First-principles data

With r2SCAN, we obtain for Nb12RhAu3 intermetallic in Pmmm, No. 47 a worst-axis ρ0λ of 14.9 ×10⁻¹⁶ Ω m². With r2SCAN, we obtain for Sm3IrO7 in Pm a Sm 5d electron count per atom (filled states) of 1.2, a centre of gravity of the occupied Sm 5d states with respect to the top of the valence band of -3.35 eV, an Ir 5d electron count per atom (filled states) of 6.3, a centre of gravity of the occupied Ir 5d states with respect to the top of the valence band of -4.35 eV, an O 2p electron count per atom (filled states) of 4.9 and a centre of gravity of the occupied O 2p states with respect to the top of the valence band of -3.09 eV.